Calculated properties

According to r2SCAN meta-GGA, hexagonal NbCu<sub>2</sub> intermetallic (P6/mmm) has a heat of formation of -0.02 eV/atom.
According to PET-OMat-S (machine-learned potential), tetragonal TaMoCo<sub>5</sub>Ni intermetallic (P4/mmm) has a heat of formation of -0.14 eV/atom.
At the PET-MAD-S 1.6 (machine-learned potential) level, Cd3Zn2S4Se (Imm2) shows a heat of formation of -0.68 eV/atom.
At the r2SCAN-L level, Ca4HgSe5 (R-3m) (remark: doubtful: it includes the strain energy of another functional's geometry) shows a heat of formation of -1.76 eV/atom.